Q: What does HSE06 give for the neutral indium self-interstitial (In_i) in In2S (diindium sulfide) [R-3m] (supercell of 24 atoms, under indium-rich conditions) (remark: doubtful: it includes the strain energy of another functional's geometry)?
A: The defect formation energy is 1.07 eV.

Task: estimate the HSE06 result for a neutral vacant germanium site (Va_Ge) in LaGaGe [P3m1] (relative to the pure elements, supercell of 24 atoms) (remark: doubtful: it includes the strain energy of another functional's geometry).
Answer: defect formation energy 1.74 eV

Task: estimate the r2SCAN result for a neutral vacant titanium site (Va_Ti) in HfTiMoNi [P4mm] (relative to the pure elements, supercell of 32 atoms).
Answer: defect formation energy 3.29 eV

Q: What does r2SCAN give for a neutral Mg-on-Sb antisite in Mg7Sb [P-6m2] (48-atom cell, Mg-rich) (remark: doubtful)?
A: The defect formation energy is 0.16 eV.

Task: estimate the TM result for a neutral Ag vacancy in Mg4Pt2Ag [R-3m] (28-atom cell, from the pure elements) (remark: doubtful: it includes the strain energy of another functional's geometry).
Answer: defect formation energy 1.01 eV

Task: estimate the LDA result for a neutral vacant oxygen site (Va_O) (next to 1 Al, 2 Ga and 1 Mg) in MgZnGa2Al2O8 [Imm2] (relative to the pure elements, supercell of 28 atoms) (remark: doubtful: it includes the strain energy of another functional's geometry).
Answer: defect formation energy 6.30 eV

Task: estimate the r2SCAN+rVV10 result for a neutral vacant iridium site (Va_Ir) (4-fold site) in ScIr6Si4 [P-6m2] (relative to the pure elements, supercell of 33 atoms) (remark: doubtful: it includes the strain energy of another functional's geometry).
Answer: defect formation energy 1.71 eV

Task: estimate the r2SCAN+D3(BJ) result for a neutral vacant sulfur site (Va_S) (site 3 of 4) in Hf2SnS4Se2 [P3m1] (relative to the pure elements, supercell of 36 atoms).
Answer: defect formation energy 2.03 eV

Q: What does r2SCAN+SOC give for a neutral vacant zinc site (Va_Zn) in Pt9Zn2Sn [P4/mmm] (relative to the pure elements, supercell of 24 atoms) (remark: doubtful: it includes the strain energy of another functional's geometry)?
A: The defect formation energy is 2.27 eV.

Task: estimate the r2SCAN result for a neutral vacant antimony site (Va_Sb) in Y8Sb3PTe4 [R-3m] (relative to the pure elements, supercell of 32 atoms).
Answer: defect formation energy 3.74 eV

Task: estimate the r2SCAN result for a neutral vacant antimony site (Va_Sb) (next to 4 Ga) in Ga5Al2As5Sb2 [Cm] (relative to the pure elements, supercell of 42 atoms).
Answer: defect formation energy 2.53 eV

Q: What does PBEsol give for a neutral vacant manganese site (Va_Mn) in C1b NiMnSb (relative to the pure elements, supercell of 24 atoms)?
A: The defect formation energy is 0.68 eV.

Task: estimate the r2SCAN result for a neutral cadmium-on-zinc antisite (Cd_Zn) (site 1 of 2) in MgCdZn2Te4 [I-4] (relative to the pure elements, supercell of 40 atoms).
Answer: defect formation energy 0.02 eV

Q: What does r2SCAN+SOC give for a neutral vacant carbon site (Va_C) (next to 4 Hf and 2 Ta) in Hf2Ta2C3N [Pmmm] (relative to the pure elements, supercell of 32 atoms) (remark: doubtful: it includes the strain energy of another functional's geometry)?
A: The defect formation energy is 1.84 eV.

Task: estimate the rev-vdW-DF2 result for the neutral antimony self-interstitial (Sb_i) in InGa7PSb7 [Cm] (relative to the pure elements, supercell of 32 atoms) (remark: doubtful: it includes the strain energy of another functional's geometry).
Answer: defect formation energy 2.66 eV

Task: estimate the HSE06 result for a neutral O interstitial in V6Ge2P [P31m] (27-atom cell, from the pure elements) (remark: doubtful: it includes the strain energy of another functional's geometry).
Answer: defect formation energy -2.18 eV